1. CsS3ScZn in Cmcm, orthorhombic: HSE06 hybrid DFT theoretical min. direct gap 3.24 eV
2. MgAl2Te4 in R-3m: r2SCAN+rVV10 theoretical min. direct gap 1.21 eV
3. AsCl3P2Si3 in P31m, trigonal: HSE06 hybrid DFT theoretical min. direct gap 3.56 eV
4. CaMg2Sb2 in P-3m1, trigonal: r2SCAN meta-GGA theoretical min. direct gap 2.02 eV